Simulation summary

crystal, case, functional, remark, Hf 4f7/2 relative binding energy (substrate line set to zero) [eV]
monoclinic HfO2(-111) fluorinated to 18.3 F atoms/nm², "surface Hf atom (bonded to 3 O and 3 F, and to Cl of the adsorbate; 2.1 Å below the adsorbate-free surface's top heavy atom) beside intact adsorbed TiCl4, adsorbed at an areal density of 0.76/nm²", HSE06 ΔSCF on r²SCAN+rVV10 geometries, "its lab check passed, but had no case like this; the surface is metastable, as it has a lower form; partly dissociated, with a bond stretched by over 18%; a bond of the surface opens; less sure for a transition metal in a compound", 0.83